DFT results

With r2SCAN meta-GGA, we obtain for aluminum arsenate in I4$_1$md a density of 5.12 g/cm³ and an atomisation energy per atom of 5.12 eV atom⁻¹. In the lab, AlAsO4 (trigonal, P3121) shows a density of 3.36 g/cm³ (293 K, X-ray density).
Calculations on the (10-11) surface of Ni3Be2Si in P-3m1 (no spin) with r2SCAN meta-GGA yield a surface formation energy of 2.18 J/m2.
With r2SCAN meta-GGA, we obtain for Ta2Zn3Al14Ge in P4/nmm a rigidity modulus of 50 GPa and a modulus of elasticity of 130 GPa.
With Boltzmann equation in r2SCAN, we obtain for Ca$_3$SbBO$_3$ in P6$_3$/mmc a Wigner coherence term as a fraction of the total lattice thermal conductivity at room temperature (r2SCAN, Boltzmann transport) of 9.61 %, a κ$_L$ anisotropy (max/min) at room temperature from the r²SCAN phonon BTE of 1.17, a minimum over directions of the lattice thermal conductivity κ$_l$ at room temperature from r2SCAN Boltzmann transport of 2.59 W/m·K, an average phonon linewidth-to-frequency ratio at room temperature from the Boltzmann transport equation with r2SCAN of 4.49 % and an avg. lattice thermal conductivity (LTC) at room temperature with the r2SCAN meta-GGA of 2.7 W/m·K.
Calculations on aluminum antimonide (Al$_7$Sb$_9$) in F$\bar{4}$3m with r2SCAN+rVV10 yield a volume per atom of 30.3 Å³ per atom.
Calculations on Fe$_4$As$_2$O$_9$ in Pbam with r2SCAN+U yield a bulk modulus B$_0$ of 92 GPa.
Calculations on RhAl3 in P63/mmc with phonons alone in r2SCAN, at 300 K yield a r2SCAN electron mean free path at room temperature, including any spin-orbit correction of 21.8 nm and a ρ$_{ph}$(300 K) of 15.14 μΩ cm.
Calculations on the Li-Cu-Zn compound Li$_2$Cu$_5$Zn$_5$ in Pmm2 with r2SCAN meta-GGA yield a width of the photon-energy range with indefinite permittivity of 0.00 eV, a chroma C* of 31, a lightness L* of 92, a CIELAB red–green component of -3, a b* of 31 and a lowest principal plasma energy of 7.76 eV.